First-principles data

Crystal  Case  Method  Remark  Result
surface reaction C2H5(ads) + O(ads) → C2H4(ads) + OH(ads) on Rh(111)  -  harmonic transition-state theory on rev-vdW-DF2  this method missed its lab check on barriers  log10 of the site-normalized forward rate constant in s⁻¹ at unit coverages, 200 °C 2.8; log10 of the site-normalized forward rate constant in s⁻¹ at unit coverages, 300 °C 4.5; log10 of the site-normalized forward rate constant in s⁻¹ at unit coverages, 400 °C 5.7; log10(k_rev/s⁻¹) at 300 °C, per site at unit coverages 3.7
elementary step MoCl5* + H* ⟶ MoCl4* + HCl* on H-precovered Mo(110) at 10.7 H per nm²  1.12 nm² surface supercell  harmonic transition-state theory on RPBE//rev-vdW-DF2  the layer rearranges into a higher form than its reference, and a lower one may exist; an adsorbed state may be short-lived; it may split as it lands; a ligand has nearly left the adsorbed molecule; only an estimate, as no saddle converged; may be too fast, as any rise to the separated fragments isn't counted  log10 of the site-normalized forward rate constant in s⁻¹ at unit coverages, 200 °C -4.0; log10 of the site-normalized forward rate constant in s⁻¹ at unit coverages, 300 °C -1.0; log10 of the site-normalized forward rate constant in s⁻¹ at unit coverages, 400 °C 1.2
Ti(C6H6)(NH2)* dissociation into Ti(NH2)* and C6H6* on the N/Ti-terminated TiN(100) surface  -  harmonic transition-state theory on rev-vdW-DF2  this method missed its lab check on barriers  log10 of the forward rate constant in s⁻¹ at 200 °C -5.8; log10 of the forward rate constant in s⁻¹ at 300 °C -2.3; log10 of the forward rate constant in s⁻¹ at 400 °C 0.1; log10(k_rev/s⁻¹) at 300 °C, per site at unit coverages 11.7
surface reaction Ru(C2H5)Cl3(ads) + H(ads) → RuCl3(ads) + C2H6(ads) on Ru(0001)  -  harmonic transition-state theory on rev-vdW-DF2  this method missed its lab check on barriers; only an estimate, as no saddle converged; further bonds break past the saddle  log10 of the site-normalized forward rate constant in s⁻¹ at unit coverages, 200 °C 4.1; log10 of the site-normalized forward rate constant in s⁻¹ at unit coverages, 300 °C 5.8; log10 of the site-normalized forward rate constant in s⁻¹ at unit coverages, 400 °C 7.1; log10(k_rev/s⁻¹) at 300 °C, per site at unit coverages 8.9
dissociation step *CCHCHC → *CHCHC + *C on the (111) facet of Ir  -  harmonic transition-state theory on RPBE//rev-vdW-DF2  -  log10 of the forward rate constant in s⁻¹ at 200 °C -4.3; log10 of the forward rate constant in s⁻¹ at 300 °C -1.2; log10 of the forward rate constant in s⁻¹ at 400 °C 0.9; log10(k_rev/s⁻¹) at 300 °C, per site at unit coverages 3.3